First-principles data

formula & system & functional & remark & ¹⁷O quadrupolar coupling constant C_Q [MHz] \\
\hline
amorphous InGaZnO4 & O atom (bonded to 2 In, 1 Ga and 1 Zn; 3.40 Å from the defect) at an O vacancy holding one H (charge -1; as H on metal; the missing O was bonded to 2 Ga and 1 Zn; nearest metals Ga at 1.9 Å, Zn at 2.5 Å, Ga at 2.9 Å, Ga at 3.1 Å and In at 3.6 Å) & HSE06 on r2SCAN geometries & such values missed their lab check; a learned potential made the glass; metals trap two of the electrons, and in HSE06 such forms are almost never as stable as charge +1; includes a lasting rearrangement of the glass; the sign means little, as η is near 1 & -3.05 \\